DFT results

Task: estimate the HISS+SOC result for the (11-20) face of titanium germanide Ti2Ge (#194) (film 13.4 angstroms in thickness) (remark: doubtful: it includes the strain energy of another functional's geometry).
Answer: surface energy 1.96 J/m2

Q: What does MACE-MPA-0 (machine-learned potential) give for the (100) face of Au-Al compound Au8Al (#12) (film 17.6 angstroms in thickness)?
A: The surface energy is 0.84 J/m2.

Q: What does HSE06 give for the (10-10) face of iron aluminum germanide Fe3Al2Ge (#194) (film 12.6 angstroms in thickness) (remark: doubtful: it includes the strain energy of another functional's geometry)?
A: The surface energy is 1.52 J/m2.

Q: What does r2SCAN give for the (100) face of dimanganese boride (#140) (film 10.0 angstroms in thickness) (remark: doubtful: it includes the strain energy of another functional's geometry)?
A: The surface energy is 2.73 J/m2.

Task: estimate the HSE06 result for the (11-20) face of beryllium zinc selenide BeZn3Se4 (#160) (film 5.8 angstroms in thickness).
Answer: surface energy 0.38 J/m2

Q: What does HSE06 give for the (110) face of scandium chromium fluoride Sc2CrF8 (#12) (film 5.1 angstroms in thickness)?
A: The surface energy is 0.48 J/m2.

Task: estimate the optB86b-vdW result for the (11-20) face of Al3InAs2Sb2 (#160) (film 10.6 angstroms in thickness) (remark: doubtful: it includes the strain energy of another functional's geometry).
Answer: surface energy 0.69 J/m2

Q: What does PBEsol give for the (110) face of TaYN2O (#26) (film 12.5 angstroms in thickness)?
A: The surface energy is 1.49 J/m2.

Task: estimate the HISS result for the (010) face of yttrium iridium germanide YIrGe (#62) (film 8.5 angstroms in thickness) (remark: doubtful: it includes the strain energy of another functional's geometry).
Answer: surface energy 1.77 J/m2

Q: What does PBEsol give for the (101) surface of V3Fe2 (P4/mmm) (11.2 Å film) (remark: doubtful)?
A: The surface energy is 3.25 J/m2.

Q: What does HSE06 give for the (010) surface of CuCdAlTe3 (Cm) (8.7 Å film)?
A: The surface energy is 0.28 J/m2.

Task: estimate the HSE03 result for the (110) face of Ir-Ni compound Ir4Ni5 (#139) (film 11.0 angstroms in thickness) (remark: doubtful: it includes the strain energy of another functional's geometry).
Answer: surface energy 2.64 J/m2

Task: estimate the PET-OMAD-S (machine-learned potential) result for the (110) surface of CuGeP2 (I-42d) (5.6 Å film).
Answer: surface energy 0.94 J/m2

Task: estimate the PBEsol+D3(BJ) result for the (311) face of cubic dicalcium stannide (film 11.3 angstroms in thickness) (remark: doubtful: it includes the strain energy of another functional's geometry).
Answer: surface energy 1.22 J/m2

Q: What does mBEEF give for the (001) surface of Mg8In3 (C2/m) (11.1 Å film) (remark: doubtful: it includes the strain energy of another functional's geometry)?
A: The surface energy is 0.75 J/m2.

Task: estimate the HSE06 result for the (100) face of Pt-Ni-Ga compound PtNi2Ga (#119) (film 3.7 angstroms in thickness) (remark: doubtful: it includes the strain energy of another functional's geometry).
Answer: surface energy 1.95 J/m2

Q: What does PBEsol give for the (010) face of LiSeAsS (#8) (film 10.6 angstroms in thickness)?
A: The surface energy is 0.23 J/m2.

Q: What does HISS give for the (10-10) face of manganese germanide Mn2Ge (#194) (film 10.7 angstroms in thickness) (remark: doubtful: it includes the strain energy of another functional's geometry)?
A: The surface energy is 0.41 J/m2.

Q: What does vdW-DF-cx give for the (11-20) face of cesium rubidium gold chloride CsRbAuCl (#160) (film 9.6 angstroms in thickness) (remark: doubtful: it includes the strain energy of another functional's geometry)?
A: The surface energy is 0.32 J/m2.

Q: What does HISS+SOC give for the (110) face of Ti-Pt-Au compound TiPtAu (#107) (film 9.4 angstroms in thickness) (remark: doubtful: it includes the strain energy of another functional's geometry)?
A: The surface energy is 1.71 J/m2.

Task: estimate the PET-OMat-S+D3(BJ) (machine-learned potential) result for the (100) face of magnesium mercury zinc sulfide MgHgZnS3 (#44) (film 7.9 angstroms in thickness).
Answer: surface energy 0.56 J/m2

Task: estimate the LDA result for the (010) face of GaInBP3 (#8) (film 3.7 angstroms in thickness) (remark: doubtful: it includes the strain energy of another functional's geometry).
Answer: surface energy 0.70 J/m2

Q: What does r2SCAN give for the (110) face of rock-salt zinc oxide (#225) (film 4.5 angstroms in thickness)?
A: The surface energy is 1.93 J/m2.

Task: estimate the PBEsol result for the (11-20) face of hafnium gold zinc carbide Hf4AuZnC2 (#187) (film 4.9 angstroms in thickness).
Answer: surface energy 2.27 J/m2